DFT results

[r²SCAN+U] Ba3CoO4 [P21/m]: site magnetic moment (max.) = 2.32 Bohr magnetons, magnetic polarization J = 0.23 T, lowest energy among non-FM spin configurations, referenced to FM = 1 meV per magnetic atom